Simulation summary

Crystal; Space group; Case; Method; Remark; Result; experiment
HoOF; No. 186; -; r²SCAN+rVV10; -; atomic volume 12 A^3/atom; -
Mn; No. 229; -; r²SCAN; -; calculated VBM–CBM gap 0.0 eV; Mn (β, P4132): band gap = 0 eV (metallic, no gap)
orthorhombic perovskite EuVO3; -; -; r²SCAN; -; "shear modulus μ 99 GPa; modulus of elasticity 254 GPa"; -
CaY3Co2N6; Cm; -; r²SCAN; -; "largest local moment 1.58 μ_B; saturation magnetisation μ_0M_s 0.00 T; Fermi-level spin polarization magnitude 0.0 %; energy advantage of parallel spin alignment over the best alternative arrangement -5 meV per magnetic atom"; -
K3Cu3Sb2 (potassium copper antimonide); No. 166; -; r²SCAN; -; net magnetic moment μ 0.0 μ_B/atom; -
GdCu3S3 (gadolinium copper sulfide); No. 148; -; GGA-PBE; -; net magnetic moment μ 0.0 μ_B/atom; -
Co4GaS8 (cobalt gallium sulfide); No. 216; -; r²SCAN; the magnetic order is undecided; "largest local moment 0.12 μ_B; saturation magnetisation μ_0M_s 0.05 T; Fermi-level spin polarization magnitude 56 %; energy advantage of parallel spin alignment over the best alternative arrangement 4 meV per magnetic atom"; -
ReNiAl2; I4/mmm; -; r²SCAN; -; incompressibility 198 GPa; -
V2CrBC2; No. 63; -; r²SCAN; -; incompressibility 314 GPa; -
intermetallic V7Al3; No. 87; -; r²SCAN; -; "largest local moment 1.88 μ_B; saturation magnetisation μ_0M_s 0.00 T; Fermi-level spin polarization magnitude 0.0 %"; -
MgAsN; No. 62; -; HSE; -; calculated smallest direct band-gap energy Eg,dir 1.68 eV; -
Cs2NaAgCl6 (cesium sodium silver chloride); No. 139; NM calculation; r²SCAN+rVV10; -; E_f -1.6 eV per atom; -
CaCuN; I4/mmm; no spin; HSE; -; "calculated smallest direct band-gap energy Eg,dir 1.67 eV; volumetric mass density 3.99 g cm⁻³"; -
KIrF6; R-3; -; r²SCAN; -; "volumetric mass density 4.91 g cm⁻³; energy relative to competing phases -60 meV per atom; atomisation energy per atom 3.80 eV per atom"; -
Sc4Fe2AlSi3; P21/m; -; r²SCAN; -; net magnetic moment μ 0.0 μ_B/atom; -
SrMnRuAs2; P4/nmm; -; r²SCAN; -; "volumetric mass density 6.22 g cm⁻³; atomisation energy per atom 4.25 eV per atom; electronic density of states at the Fermi level N(EF) 0.292 per eV per atom"; -
intermetallic Pd7Ga2; No. 12; -; GGA-PBE; -; E_f -0.4 eV per atom; -
Cs4NaCl3 (cesium sodium chloride); No. 221; -; r²SCAN+rVV10; -; "volumetric mass density 2.91 g cm⁻³; atomisation energy per atom 2.59 eV per atom"; -
LiH2PO4; No. 1; -; r²SCAN+D4; -; "volumetric mass density 2.27 g cm⁻³; energy relative to competing phases 35 meV per atom"; LiH2PO4 (Pna21): density = 2.03 g/cm³
TlFeO3 (thallium iron oxide); No. 62; -; a study of an altermagnet's splitting in HSE06 (with r²SCAN+U's k-mesh correction); from a coarse k-mesh; HSE06-calculated average altermagnetic (AM) splitting of opposite-spin bands 0.024 eV; -
SrCo(AsO4)(OH); P212121; -; r²SCAN+U; -; "largest local moment 2.55 μ_B; saturation magnetisation μ_0M_s 0.00 T; energy advantage of parallel spin alignment over the best alternative arrangement -4 meV per magnetic atom"; -
K2ZnCl2F2; No. 139; -; DD-r²SCANH with spin-orbit coupling; -; minimum direct energy gap less the fundamental gap with the dielectric-dependent hybrid DD-r²SCANH 0.00 eV; -
Li2TiO3 (lithium titanium oxide); No. 129; -; HSE; -; calculated smallest direct band-gap energy Eg,dir 4.78 eV; -
PmSmN2 (promethium samarium nitride); No. 166; compare: mixture; LDA against the same mixture; -; LDA energy relative to the mixture of competing phases 1 meV per atom; -